DFT results

With HSE06 on r2SCAN geometries, we obtain for an In atom (neighbours O at 2.14, 2.14, 2.17, 2.20 and 2.23 Å; nearest metal Zn at 3.13 Å; 2.63 Å from the defect) at interstitial H (charge +1; as a hydroxyl; nearest metals Ga at 2.3 Å, Ga at 2.4 Å, In at 2.6 Å, Ga at 3.0 Å and Ga at 3.0 Å) in amorphous InGaZnO4 generated with a cooling rate of 3 K/ps (remark: such values missed their lab check, which had only other elements; a learned potential made the glass) a quadrupole coupling C_Q of ¹¹⁵In of 214 MHz and a field-gradient asymmetry η of 0.42.
With r2SCAN ΔSCF on r2SCAN+rVV10 geometries, we obtain for an O atom (bonded to C and Si, and to Si of the surface; O-C 1.44 Å, O-Si 1.92 Å, O-surface Si 1.75 Å) of intact adsorbed Si(nPr)(OMe)3 on dried amorphous SiO2 substrate with exposed, strained silicon sites and 1.4 × 10¹⁴ free OH groups per cm² (surface coverage 0.69 nm⁻²) (remark: not checked against measurements; one small patch, and a learned potential made the glass; the surface is metastable, as it has a lower form) a core-level O 1s binding-energy shift (relative to O bonded to C and Si in gaseous Si(nPr)(OMe)3) of 1.58 eV, an initial-state part of the O 1s shift (relative to O bonded to C and Si in gaseous Si(nPr)(OMe)3) of 2.60 eV and a final-state (screening) part of the O 1s shift (relative to O bonded to C and Si in gaseous Si(nPr)(OMe)3) of -1.02 eV.